Simulation summary

a Si dangling bond (backed by two C and one N) near the interface of nitrided SiO2 on 4H-SiC(11-20), 0.6 Å into the 4H-SiC from interface 2, total charge 0, reaction: Si• + H2 → Si-H + H | HSE06 (remark: one path at one site in one model; the end was held apart, and is no minimum; this method missed its lab check) | energy of the final state relative to the neutral dangling bond alone and H2 in the gas: 0.93 eV
•Ga≡N3 defect near the SiO2/GaN(1-100) interface, 0.7 Å into the GaN from interface 2, total charge 0, reaction: Ga• + H2 → Ga-H + H | r2SCAN (remark: one path at one site in one model; the end was held apart, and is no minimum; not checked against measurements) | energy of the final state relative to the neutral dangling bond alone and H2 in the gas: 1.30 eV